DFT results

w-AlN, Zr_Al center, charge -1, spin 1, about C3v symmetry, nucleus: N with 3 Al at 1.83 to 1.86 Å and 1 Zr at 2.14 Å, 2.14 Å from the atom with the most spin, mean of 3 alike
functional: DFT-HSE06
¹⁴N isotropic hyperfine coupling constant: -0.66 MHz
¹⁴N anisotropic hyperfine constant b (A∥ = a + 2b): 1.04 MHz
CQ(¹⁴N): -0.80 MHz
asymmetry of the EFG tensor: 0.33
integrated spin magnetization in the atom's Voronoi volume: 0.077 electrons
site-projected net spin of p character (PAW sphere): 0.010 electrons